Simulation summary

Crystal; Symmetry; Method; Formation energy from the elements [eV atom⁻¹]
Nb3SnH; P42/mmc, no. 131; DFT-r2SCAN; -0.31
LiCa2AlGe2; Pmc21, no. 26; DFT-r2SCAN; -0.66
V3CoB4; Immm, no. 71; DFT-PBE; -0.38
GdTa2Ge2; I4/mmm; DFT-r2SCAN; -0.58